Simulation summary

- intermetallic CoPtAl₂ (P2₁): rVV10 (remark: doubtful: it includes the strain energy of another functional's geometry) energy of mixing ΔE_mix (reference states: PtAl and CoAl, both in space group P213) 21.25 meV/atom
- Co3PtAl4 (R3): HSE06 (remark: doubtful) energy of mixing ΔE_mix (reference states: PtAl and CoAl, both in space group P213) -161.2 meV/atom